Calculated properties

## a free-standing (110) film of 8 cation layers cut from polar orthorhombic (Pca21) ZrO2, polar axis c, bare
LDA on r2SCAN+rVV10 geometries results
remark: not checked against measurements
surface energy (mean of both faces): 1.72 J/m2
energy relative to the bulk monoclinic (P21/c) phase: 539.6 meV per cation
energy of the crystal that it was cut from relative to the bulk monoclinic (P21/c) phase: 40.1 meV per cation
magnitude of the difference between its faces' vacuum levels: 0.00 eV

## a free-standing (100) film of 6 cation layers cut from non-polar orthorhombic (Pbcn) HfO2, indexed on a 4.9 × 5.7 × 5.2 Å cell, at +1.5% biaxial strain, bare
HSE06 on r2SCAN+rVV10 geometries results
remark: not checked against measurements
surface energy (mean of both faces, relative to the equally strained crystal): 1.80 J/m2
energy relative to the bulk monoclinic (P21/c) phase without strain: 644.6 meV per cation
energy of the equally strained crystal that it was cut from relative to the bulk monoclinic (P21/c) phase without strain: 71.8 meV per cation
magnitude of the difference between its faces' vacuum levels: 0.00 eV

## isolated slab of 6 cation layers cleaved from bulk brookite TiO₂ parallel to (100), Miller indices referred to a 9.2 × 5.4 × 5.1 Å cell, 4 H₂O adsorbed per 28 Å² surface cell on each side
r2SCAN on r2SCAN+rVV10 geometries results
remark: the same calculation in r2SCAN+rVV10 missed its lab check
surface energy (mean of both faces, relative to the crystal and free H2O at 0 K): -0.95 J/m2
energy change from the bare film (per H2O taken up, negative if favorable): -0.913 eV

## t-Hf₀.₅Zr₀.₅O₂ (110) slab in vacuum (P42/nmc, 8 cation layers), indexed on a 3.6 × 3.6 × 5.2 Å cell, Hf and Zr in alternate planes, in-plane lattice relaxed, with areas as cut, bare
r2SCAN+rVV10 results
remark: not checked against measurements
surface energy (mean of both faces): 1.99 J/m2
energy relative to the bulk monoclinic (P21/c) phase: 502.7 meV per cation
energy of the crystal that it was cut from relative to the bulk monoclinic (P21/c) phase: 94.9 meV per cation
magnitude of the difference between its faces' vacuum levels: 0.01 eV